With ωB97X-D3(BJ), we obtain for gaseous VOBr3 (name: tribromooxovanadium) a Hirshfeld charge of the vanadium atom of 0.37 e, a Hirshfeld charge of the oxygen atom of -0.21 e and a Hirshfeld charge per Br atom of -0.05 e.
With r2SCAN+rVV10, we obtain for the reaction CoCp2 → Co(C5H5)* + C5H5* (CoCp2 = bis(cyclopentadienyl)cobalt) at a full inhibitor layer of aniline (bound by aniline → C6H6N* + ½ H2; 2.0 per nm²) on clean Co(0001) (1.47 nm² supercell) (remark: not checked against measurements; a surface atom is drawn up, over an unknown barrier; from a constrained structure, not a true saddle; the true top may be higher) a transition-state level, with the zero of energy at the separated reactants of 1.68 eV, an energy barrier with respect to the adsorbed state of 2.41 eV and an increase in TS energy caused by the inhibitor, relative to the uninhibited surface, each at its best site of 2.86 eV.